At the DFT (PBEsol) level, La3Ga (P4/mmm, No. 123) shows an elastic Debye temperature of 168.2 K.